DFT results

HfZrO2Se2 (Pmm2, orthorhombic), at p = 10 GPa by PBEsol → lattice parameter a 3.837 Å, b-axis length 3.841 Å, lattice parameter c 7.304 Å, mass density 7.092 g/cm3, average nearest-neighbor distance 2.170 Å, shortest Se–neighbor distance in the first coordination shell 2.603 Å
TiCdMg2 (P4/mmm, tetragonal) by r2SCAN (remark: doubtful: differences from other cells or methods may come from unequal k-meshes, smearings or other settings) → incompressibility 66 GPa